First-principles data

Ta₂WSe₆ (space group No. 12) was studied in r²SCAN+rVV10, where its real permittivity ε′ at 633 nm equals 12 and its imaginary permittivity ε″ at 633 nm equals 8.0.